At the DD-r²SCAN level, a nearest-neighbor Si(Al)–Ga(Al) pair in theta-alumina (energetically preferred configuration in each charge state) (remark: not checked against measurements) shows a lowest principal value of the elastic dipole (positive if it expands the crystal) (charge -1, Fermi level at the valence band top) of -1.7 eV, a middle principal value of the elastic dipole (positive if it expands the crystal) (charge -1, Fermi level at the valence band top) of 11.0 eV and a highest principal value of the elastic dipole (positive if it expands the crystal) (charge -1, Fermi level at the valence band top) of 14.3 eV.
At the DD-r²SCAN level, Al on Si's site next to vanadium (V, which isn't a vacancy) on Si's site in 4H-SiC (space group P63mc) (in its lowest form at each charge) (remark: not checked against measurements) shows a lowest principal value of the elastic dipole (positive if it expands the crystal) (charge 0) of 4.6 eV, a middle principal value of the elastic dipole (positive if it expands the crystal) (charge 0) of 9.2 eV and a highest principal value of the elastic dipole (positive if it expands the crystal) (charge 0) of 9.9 eV.